Simulation summary

- CoFe3Mn2B2 [Amm2]: r2SCAN E_form -0.25 eV/atom
- CrSiSe3 [R-3]: r2SCAN+rVV10 magnetic moment 0.00 μB/atom